With r2SCAN, we obtain for trigonal Ni2Ga2Ge (P-3m1) a Ni 3d orbital occupancy per atom of 8.9, a band center ε_3d − EF of occupied Ni states of -2.67 eV, a Ga 4s orbital occupancy per atom of 1.1, a band center ε_4s − EF of occupied Ga states of -7.56 eV, a Ga 4p orbital occupancy per atom of 2.2 and a band center ε_4p − EF of occupied Ga states of -4.68 eV.